DFT results

[transition-state theory on HSE06-D3(BJ)//r2SCAN+rVV10 with a ωB97M-V cluster correction] amorphous SiO₂ with a surface F coverage of 4.1 nm⁻², etch step (*O)3SiF + HF(g) → (*O)2SiF2 + *OH (HF breaking the Si-O back bond), Si site, starting coordination 1 F (1.56 Å) + 3 O (1.61, 1.62, 1.64 Å), rupture of the 1.64 Å bond, lateral cell area 1.45 nm² (remark: r2SCAN+rVV10 missed its lab check on barriers; one patch of a glass that a learned potential made; one site of one small amorphous model; the surface is metastable, as it has a lower form): log10 of the reaction rate per free site in s⁻¹ from the gas phase at 1 Torr and 25 °C = -14.7, log10 of the reaction rate per free site in s⁻¹ from the gas phase at 1 Torr and 250 °C = -7.4, log10 of the reaction rate per free site in s⁻¹ from the gas phase at 1 Torr and 600 °C = -3.4, log10(k/s⁻¹) for barrier crossing from the adsorbed state at 25 °C = -8.9, log10(k/s⁻¹) for barrier crossing from the adsorbed state at 250 °C = -0.2